Computed values

Compound & Space group & System & Method & Remark & Result & measured \\
\hline
Ag2GeSTe2 & #36 & (100) facet, 19.5 Å thick film & r2SCAN+SOC & doubtful: it includes the strain energy of another functional's geometry & surface formation energy 0.11 J/m2 & - \\
PtSiS & - & thin film exposing the (100) face, thickness t ≈ 9 Å & HSE06 & - & ionization potential 5.23 eV & - \\
Co3Fe2Mn2 & #44 & - & MEAM (force field) & - & wavenumber of the lowest-lying optical phonon at the Brillouin zone centre (negative if imaginary) 71.77 cm⁻¹ & - \\
Al4SrBaGe4 & #65 & - & optB88-vdW & doubtful: it relaxed to a cell whose proportions differ from the given one's by over 8% & volume 23.4 A^3/atom & - \\
orthorhombic CoYbO3 & - & (001) facet, 10.0 Å thick film & HSE06 & doubtful: it includes the strain energy of another functional's geometry & surface formation energy 1.83 J/m2 & - \\
Sn2InPd2Au & - & thin film exposing the (10-10) face, ~12 Å thick, indexed on the ordered crystal's axes, outermost Sn replaced by Cu & r²SCAN & - & computed VBM–CBM gap 0.00 eV & - \\
ScBiS3 & P21/m & (100) surface, 18.3 Å film & HISS+SOC & - & computed minimum direct band gap 1.533 eV & - \\
TiRhPtAu & I-4m2 & Ga substituting for Au, 1 in 8 & rMS-RPBEl & doubtful: it includes the strain energy of another functional's geometry & substitutional energy -1.46 eV & - \\
Y2BiSbO8 & Cmmm & - & r2SCAN+rVV10 & - & volume 13.7 A^3/atom & - \\
Hf4MnFe3 & P4/mmm & (110) surface, 11.0 Å film & r²SCAN & - & net magnetization 0.48 μB/atom & - \\
Zn3CdCsAs3 & #25 & neutral Zn vacancy (V_{Zn}) (site 3 of 3), 32 atoms per supercell & r²SCAN & - & mean radial shift ⟨Δr⟩ of the defect's first neighbours (negative if inward) -0.007 Å; maximum change in position of a host atom 0.165 Å & - \\
Y8Ca & #139 & (110) facet, 7.5 Å thick film & PBEsol & - & surface formation energy 1.16 J/m2 & - \\
hexagonal lanthanum tribromide & - & (0001) facet, 11.1 Å thick film & HSE06 & - & ionization potential 7.27 eV & - \\
Pt4Y2GeSi3 & #115 & - & r²SCAN & - & cell parameter a 4.204 Å; lattice parameter c 9.883 Å & - \\
NaKCsP & #164 & (10-10) facet, 13.5 Å thick film & PBEsol & - & surface formation energy 0.41 J/m2 & - \\
La2GeBr2 & P-3m1 & - & r2SCAN+D3(BJ) & - & cell parameter a 4.418 Å; lattice parameter c 9.881 Å & - \\
Hf2PtNiSi2 & R3m & Au substituting for Pt, 1 in 4 & HSE06 & - & substitutional energy 2.60 eV & - \\
Al5ScN6 & #157 & (10-10) facet, 14.3 Å thick film & LDA & - & computed VBM–CBM gap 3.14 eV & - \\
Cd3MgB8 & #191 & - & HSE06 & - & computed VBM–CBM gap 0.00 eV & - \\
BiSb5Se6Te3 & #1 & neutral Sb vacancy (V_{Sb}) (site 1 of 5), 30-atom cell, μ_i = μ_i(pure element) & optPBE-vdW & doubtful: it includes the strain energy of another functional's geometry & E_form 1.58 eV & - \\
NiNbSi & #74 & neutral Nb vacancy (V_{Nb}), 36 atoms per supercell & r²SCAN & - & density of states N(E) averaged over approximately E_F ± 0.4 eV 0.617 states/eV per atom & - \\
HfCu2Mg2SiO8 & #12 & - & r²SCAN & - & largest local spin magnetic moment μ_spin 0.671 μB & - \\
BaSrPtZn & R3m & neutral Sr-on-Pt antisite, 28-atom cell, from the pure elements & PBEsol & - & E_form 3.69 eV & - \\
In2O3 (indium sesquioxide) & #12 & - & r²SCAN & - & ΔE_f -1.79 eV atom⁻¹ & In2O3 (Ia-3): formation enthalpy -221.3 kcal/mol (298 K) \\
RbGeH3 (rubidium germyl) & #11 & - & r²SCAN & - & ΔE_f -0.19 eV atom⁻¹ & - \\
AlBAs2 & #160 & (11-20) facet, 3.7 Å thick film & TASK & - & electron affinity 3.85 eV & - \\
BiSnAu2 & #187 & Si at the Bi position (Si_{Bi}), site fraction 1/8 & BEEF-vdW & doubtful: it includes the strain energy of another functional's geometry & substitutional energy 0.55 eV & - \\
Ba4Bi2S & I4/mmm & - & SOGGA & - & ΔE_f -1.17 eV atom⁻¹ & - \\
Sn2Ni9W & #123 & Cd at the Sn position (Cd_{Sn}), site fraction 1/8 & r²SCAN & - & cell parameter a 3.659 Å; lattice parameter c 10.96 Å; mean dopant–neighbour distance over the 12 closest atoms 2.625 Å; lattice volume change on a per-atom basis -0.154 % & - \\
RhHf2 & #227 & Sc at the Hf position (Sc_{Hf}) (6-fold site), site fraction 1/16 & LDA & - & density of states N(E) averaged over approximately E_F ± 0.4 eV 0.941 states/eV per atom & - \\
Al2In2Cu4S6TeSe & #1 & - & r²SCAN & - & hole conductivity effective mass (directional harmonic mean) 0.488 m_e; energy relative to the composition-weighted average of Cu2InAlS3Se and Cu2InAlS3Te in their P1 forms 3.268 meV per atom & - \\
ReW2O9 & #65 & Ta at the W position (Ta_{W}), site fraction 1/4 & r²SCAN & - & cell parameter a 7.440 Å; unit-cell edge length b 12.79 Å; lattice parameter c 3.808 Å; mean dopant–neighbour distance over the 6 closest atoms 1.963 Å; lattice volume change on a per-atom basis 1.144 % & - \\